Computed values

r2SCAN+rVV10 predicts that the (110) surface of RbCl2F (P4/mmm) (11.2 Å film) has a surface energy of 0.17 J/m2.
r2SCAN+D3(BJ)-ATM gives the (010) surface of K2PtSb2 (Cmcm) (14.5 Å film) a calculated band gap of 0.47 eV.
r2SCAN meta-GGA gives neutral sulfur on the arsenic site (SAs) in AgCu2AsS4 (I-42m, tetragonal) (supercell of 40 atoms) a calculated widest gap near the Fermi level of 0.258 eV and a calculated gap between filled and empty levels of 0.044 eV.
r2SCAN+rVV10 predicts that Hf2RuRh (Fm-3m) has a density of states within about 0.4 eV of the Fermi level of 0.696 states/eV per atom.
DFT-LDA predicts that neutral magnesium on the tin site (MgSn) in Mg4Ag3Sn (R-3m, rhombohedral) (supercell of 32 atoms) has a density of states within about 0.4 eV of the Fermi level of 0.280 states/eV per atom.
N12 gives La2Ru2Ga2C (C2/m, monoclinic) a density of states within about 0.2 eV of the Fermi level of 0.567 states/eV per atom.
r2SCAN meta-GGA predicts that a (11-20)-oriented HgAs2 surface (P-3m1, trigonal) (film thickness 7.4 Å) has an ionization energy of 4.74 eV.
vdW-DF3-opt1 gives Ti4AlC3 (P6_3/mmc, hexagonal) a density of states within about 0.4 eV of the Fermi level of 0.292 states/eV per atom.